Computed values

rev-vdW-DF2 run on Ti5Si3 in P63/mcm, (10-10) surface, outer planes as cut: Ti2/Ti2/Si2/Si2 at depths of 0.0/0.5/0.9/2.3 Å (remark: not checked against measurements) finished: work function = 3.92 eV; vs measured: Ti5Si3 (P63/mcm): work function = 3.71 eV
optB86b-vdW run on 3-layer stack of BN in Ab Ca Ac stacking, stacking sequence read from the bottom up, capital letters denote anions (remark: not checked against measurements) finished: unit-cell parameter frozen at the single-layer value = 2.510 Å, interlayer binding energy Eb per interface = 24.90 meV/Å², electrostatic potential jump from the vacuum below to the vacuum above = -143.3 mV, out-of-plane 2D polarization (positive upward) = -1.269 pC/m